First-principles data

Calculations on a surface Mo atom (bonded to 10 Mo, and to Cl of the adsorbate; level with the adsorbate-free surface's top heavy atom; one of 7 alike) beside reacted SiCl4 (split into ClSi (on Mo) and 3 × Cl (on Mo)) on clean (110) surface of molybdenum (θ = 0.89 nm⁻²) with r2SCAN ΔSCF on r2SCAN+rVV10 geometries (remark: its lab check passed, but had no case like this; other products may be lower) yield an EB(Mo 3d5/2) (EF = 0, calibrated to one experimental line) of 227.71 eV, a molybdenum 3d5/2 core-electron binding energy shift (ΔCEBE) from the same level in the substrate of -0.19 eV, an initial-state contribution to the Mo 3d5/2 core-level shift relative to the substrate peak of -0.03 eV and a final-state (screening) contribution to the Mo 3d5/2 binding energy shift from the substrate line of -0.16 eV. With RPBE ΔSCF on r2SCAN+rVV10 geometries, we obtain for a Mo atom (in F5Mo; bonded to 5 F, and to Ru of the surface) of reacted MoF6 (split into F5Mo (on Al and Ru) and F (on Al and Ru)) on pristine RuAl(110) (θ = 1.00 nm⁻²) (remark: its lab check passed, but had no case like this; its calibration, in a metal, may not carry over; other products may be lower; less sure for a transition metal in a compound) an EB(Mo 3d5/2) (EF = 0, calibrated to one experimental line) of 229.91 eV.